| formula | system | method | remark | Hf Bader charge (ground state) [e] | Bader charge on core-ionised Hf, counting the hole's positive charge [e] |
|---|---|---|---|---|---|
| monoclinic HfO2(-111) hydroxylated to 2.3 bridged and 2.3 terminal OH groups/nm² | surface Hf atom (bonded to 6 O, and to O of the adsorbate; 2.0 Å below the adsorbate-free surface's top heavy atom) beside reacted COS (turned into CHO2S (with OH from the slab, on Hf)), at a coverage of 0.76/nm² | r2SCAN on r2SCAN+rVV10 geometries | other products may be lower | 2.65 | 2.79 |